{"formula": "monoclinic HfO2", "sg": "P2_1/c", "case": "nearest-neighbor N_O–N_O pair, charge +1, spin 1/2, on the O site with 3 Hf at a mean 2.08 Å and the O site with 3 Hf at a mean 2.08 Å, about C1 symmetry, nucleus: Hf with 6 O at 2.04 to 2.26 Å and 1 N at 2.19 Å, 3.04 Å from the atom with the most spin", "xc": "r²SCAN on HSE06 geometries", "remark": "the isotropic part lacks core polarization", "Hf-177 isotropic HFCC [MHz]": 81.0, "¹⁷⁷Hf anisotropic hyperfine parameter b (A∥ = a + 2b) [MHz]": 6.01}